- H-passivated Si(100)-2×1 (one H on every dimer atom) after an uptake of 0.8 HF/nm², recoil ejection of F from the surface, PKA: outermost F with 1 F–Si bond to the surface, direction: outward normal, cell: 1.18 nm², temperature: 0 K: HSE06 on r²SCAN geometries (remark: the same calculation in r2SCAN missed its lab check on differences between elements' cohesive energies) unrelaxed removal energy of neutral F (all atoms fixed) 5.86 eV